Calculated properties

crystal & symmetry & theory & remark & result \\
\hline
ScFeRhIr & F-43m & DFT-r2SCAN & - & site moments (Fe) 3.54 μB; site moments (Rh) 0.70 μB; site moments (Ir) 0.62 μB \\
Ca3P2F & #15 & DFT-r2SCAN & - & field gradient Vzz (F) 2.27 ×10²¹ V/m²; field gradient's asymmetry (F) 0.72 \\
ZrFe6Ga6 & #71 & DFT-r2SCAN & metallic, and in good metals electrons carry most of the heat & bulk over shear modulus 1.76; longitudinal sound speed 5.57 km/s; transverse sound speed 3.17 km/s; mean sound speed 3.52 km/s; Debye temperature 436 K; minimum lattice thermal conductivity 1.1 W/(m K) \\
Eu2SnBr6 & #166 & r²SCAN+rVV10 & - & formation energy -1.77 eV/atom \\
beta-gallium dibromide & - & r²SCAN+rVV10 & - & bulk modulus 13 GPa \\
BaCuScTeS2 & #63 & r²SCAN+rVV10 & - & mean Bader charge (Ba) 1.44 e; mean Bader charge (Cu) 0.27 e; mean Bader charge (Sc) 1.81 e; mean Bader charge (Te) -1.00 e; mean Bader charge (S) -1.26 e \\
Na2Cu(SeO4)2 & #2 & r²SCAN+U & - & mean Bader basin volume (Na) 8.9 Å³; mean Bader basin volume (Cu) 12.0 Å³; mean Bader basin volume (Se) 8.1 Å³; mean Bader basin volume (O) 16.9 Å³ \\
Li6UTi2N6 & #162 & DFT-r2SCAN & - & states at the Fermi level 0.15 per eV per atom \\